First-principles data

When an In atom (bonded to 6 O; 3.96 Å from the defect) at an O vacancy holding one H (charge +1; as H on metal; the missing O was bonded to 1 Ga and 3 Zn; nearest metals Zn at 1.8 Å, Zn at 2.0 Å, Zn at 2.3 Å, Ga at 2.9 Å and Zn at 3.4 Å) in amorphous oxide with a metal composition of In:Ga:Zn = 2:1:3 is calculated with r²SCAN (remark: such values missed their lab check, which had only other elements; a learned potential made the glass), the quadrupole coupling C_Q of ¹¹⁵In is 175 MHz and the field-gradient asymmetry η is 0.76.
When the band of the antisymmetric Hf-O stretch of O bonded to three Hf (mixed with the antisymmetric Hf-O stretch of O bonded to two Hf; skeletal bend at Hf bonded to seven O; one mode per cell) at the reacting site after the step HfCl3* → HfCl2* + Cl* (earlier: HfCl4 dissociates at its bond to Cl) on clean monoclinic HfO2(-111) surface (1.3 nm² cell) is calculated with GGA-PBEsol (remark: not checked against measurements; the product may have lower forms; less sure, as it couples to atoms that were held), the infrared intensity (per cell, field normal to the surface) is 3.2 km/mol.
When one He atom in amorphous Na2Si2O5 network (at one cell's lowest site, centred 2.87 Å from the nearest atom of the undisturbed glass, closest contact He to Na 2.87 Å, at rest) is calculated with r2SCAN+rVV10 (remark: a learned potential made the glass), the harmonic wavenumber of the guest with the glass held still (highest mode) is 110 cm-1 and the harmonic wavenumber of the guest with the glass held still (2nd highest mode) is 80 cm-1.
We ran LAK on r2SCAN geometries on an O atom (bonded to 2 In and 1 Zn; 3.59 Å from the defect) at an O vacancy with one H 2.6 Å away (charge -1; as H on metal; the missing O was bonded to 2 In and 2 Zn; the metals nearest to the vacant site are In at 1.6 Å, In at 2.0 Å, Zn at 2.2 Å, Zn at 2.3 Å and Ga at 3.4 Å) in InGaZnO4 in a low-density amorphous state at 5.24 g/cm³ (remark: such values missed their lab check; a learned potential made the glass; metals trap two of the electrons, and in HSE06 such forms are almost never as stable as charge +1) and found that its quadrupole coupling C_Q of ¹⁷O is 4.25 MHz.
When a WSi2N4 homobilayer, layers parallel, sliding from AbBcBbA BcCaCcB into AbBcBbA CaAbAaC stacking (at +4% biaxial strain, sites lettered from the bottom, anions in capitals) is calculated with LDA (remark: not checked against measurements), the 2D elastic constant C11 of one layer is 448.1 N/m and the 2D elastic constant C12 of one layer is 99.4 N/m.
When a surface F atom (bonded to 3 Zn; 1.3 Å below the adsorbate-free surface's top heavy atom) beside reacted MoF6 (split into F5MoO (with O from the slab, on Zn) and F (on Zn)) on wurtzite ZnO(10-10) bearing 11.9 F per nm² after fluorination (coverage 0.75 per nm²) is calculated with r2SCAN on r2SCAN+rVV10 geometries (remark: the surface is metastable, as it has a lower form; other products may be lower), the Bader charge of F (ground state) is -0.76 e and the Bader charge of F (with the core hole, counting its charge) is -0.04 e.
We ran r2SCAN+rVV10 on the reaction O-AlMe(OiPr)* + H2 → O-AlH(OiPr)* + CH4 (co-reactant's ligand exchange; following O-H* + AlMe2(OiPr) → O-AlMe(OiPr)* + CH4; the grafted Al is bonded to one O and one OH of the surface) on α-cristobalite SiO2(101) with a single-silanol surface concentration of 4.9 × 10¹⁴ cm⁻² (1.63 nm² cell) (remark: charges from the smooth valence density) and found that its Bader charge of the reacting Al atom at the transition state is 2.47 e and its Bader charge of the reacting C atom at the transition state is -0.42 e.
When the aqueous cleavage of the Sn-O bond of Sn(OH)2F-OSn(OH)3 (a cluster model of SnO2) by HF (3 further explicit waters, etchant at 1 mol/L, a path on which the metal first binds the new group) is calculated with ωB97M-V/SMD//B3LYP-D4 (remark: this method missed its lab check; the metal has fewer neighbors than in many solids, so may react far more easily than its film; the metal may hold too few waters; ωB97M-V's barriers on metals are below measured ones; forms with a further bridge, which can be much lower, were left out), the Gibbs energy barrier at 25 °C (largest rise from the reactants or any minimum reached first) is 54.0 kJ/mol and the log10 of the Eyring rate per bond in s⁻¹ (25 °C, 1 mol/L of etchant) is 3.3.